- monoclinic IrCo2 (space group No. 12): r2SCAN + SOC orbital moments (spins along [1 0 0.89], Ir) 0.065 μB, orbital moments (spins along b, Ir) 0.081 μB